Computed values

At the ωB97M-V//PBE0-D3(BJ) level, the gas-phase reaction LaCp2(NEt2) → LaCp2 + NEt2 (remark: not checked against measurements) shows a bond dissociation enthalpy, ΔH_298 of 352.9 kJ mol⁻¹, a Gibbs free energy change of the reaction at 298 K and 1 bar of 300 kJ mol⁻¹, a Gibbs free energy change of the reaction at 500 K and 1 bar of 262 kJ mol⁻¹ and a Gibbs free energy change of the reaction at 700 K and 1 bar of 223 kJ mol⁻¹. According to ωB97M-V//PBE0-D3(BJ), the gas-phase reaction AlMe2Cl → AlMeCl + Me (remark: not checked against measurements) has a bond dissociation enthalpy, ΔH_298 of 356.0 kJ mol⁻¹, a Gibbs free energy change of the reaction at 298 K and 1 bar of 311 kJ mol⁻¹, a Gibbs free energy change of the reaction at 500 K and 1 bar of 279 kJ mol⁻¹ and a Gibbs free energy change of the reaction at 700 K and 1 bar of 248 kJ mol⁻¹. According to r2SCAN-D4//PBE0-D3(BJ), the gas-phase reaction ReCp(CO)2(thf) → ReCp(CO)2 + THF (thf: tetrahydrofuran) (remark: not checked against measurements) has a bond dissociation enthalpy, ΔH_298 of 126.2 kJ mol⁻¹. At the ωB97M(2)//PBE0-D3(BJ) level, the gas-phase reaction WOF4(thf) → WOF4 + THF (thf: tetrahydrofuran) (remark: this method missed its lab check) shows a bond dissociation enthalpy, ΔH_298 of 104.8 kJ mol⁻¹.